Computed values

Task: estimate the anisotropic Eliashberg theory in PBEsol result for tetragonal ThCoBN (space group No. 129).
Answer: superconducting temperature by anisotropic Eliashberg theory 0.0 K